Simulation summary

PET-OMat-S (machine-learned potential) predicts that HfCu2Al (space group P63/mmc) has a Hill-averaged shear modulus G_H of 71.22 GPa, a VRH-averaged elastic modulus E of 180.6 GPa, a single-crystal elastic constant C11 of 224.7 GPa, a single-crystal elastic constant C12 of 94.70 GPa, a single-crystal elastic constant C13 of 72.47 GPa and a single-crystal elastic constant C33 of 239.8 GPa.